| Compound | Symmetry | Case | Theory | Result |
|---|---|---|---|---|
| tetragonal Ga3Mn2 | P4/m | - | r2SCAN | density of states within about 0.4 eV of the Fermi level 0.439 states/eV per atom; spin polarisation near the Fermi level -14.62 %; largest spin moment on one atom 3.333 μB |
| tetragonal Al3NbPt12 | P4/mmm | neutral platinum monovacancy (V_{Pt}) (site 1 of 5), cell size N_atoms = 32 | HSE06 | density of states within about 0.4 eV of the Fermi level 0.341 states/eV per atom |
| Mg3Ru2Ga3 | P-62m | neutral Ru vacancy, 24-atom cell | SCAN | density of states within about 0.4 eV of the Fermi level 0.427 states/eV per atom |
| monoclinic AgAu3Sn | Cm | - | PBEsol | density of states within about 0.4 eV of the Fermi level 0.294 states/eV per atom; shear modulus (Hill average) 21.02 GPa; Young's modulus (Hill average) 59.80 GPa; energy of mixing from Ag4Sn and Au4Sn in the I4/m structure -27.34 meV/atom; Poisson's ratio (Hill average) 0.423; longitudinal speed of sound in a polycrystal 3.226 km/s |
| tetragonal AgAl5Ni4 | P4/mmm | neutral nickel-on-silver antisite defect (Ni_{Ag}), cell size N_atoms = 40 | PBEsol | density of states within about 0.4 eV of the Fermi level 0.378 states/eV per atom |
| tetragonal N3Nb4 | - | substitutional cerium impurity at the niobium site (Ce_{Nb}) (4-fold site), doped with 12.5% cerium | MS-B86bl | density of states within about 0.4 eV of the Fermi level 0.576 states/eV per atom |
| monoclinic Mo5Ta11 | Pm | - | PBEsol | density of states within about 0.4 eV of the Fermi level 0.994 states/eV per atom |
| TiAl2 | Cmmm | Pt substituting for Al (site 1 of 3), 1 in 24 | HSE12s | density of states within about 0.4 eV of the Fermi level 0.353 states/eV per atom |